DFT results

When ordered K$_{0.5}$Li$_{0.5}$Sn$_2$Cl$_5$ (I422) is calculated with r²SCAN, the lattice constant a is 7.872 Å, the lattice constant c is 13.91 Å, the density is 3.372 g/cm³, the mean distance to the nearest neighbour is 2.706 Å, the shortest distance from Cl to its first shell of neighbours is 2.594 Å and the longest distance from Cl to its first shell of neighbours is 3.795 Å.
We ran HSE on Pt$_9$MnHf$_2$ (No. 123) (spins alternating (110) planes) and found that its calculated band gap is 0.0 eV.
We ran r²SCAN on Al$_3$InAs$_2$P$_2$ (No. 156) and found that its density is 3.690 g/cm³, its mean distance to the nearest neighbour is 2.420 Å, its lattice constant a is 4.007 Å, its lattice constant c is 13.19 Å and its mean distance from the P site to its 4 nearest neighbours is 2.442 Å.
We ran GGA-PBEsol on GaInZnO$_4$ (No. 74) (remark: doubtful) and found that its hole mass (harmonic mean over directions) is 1.410 m_e.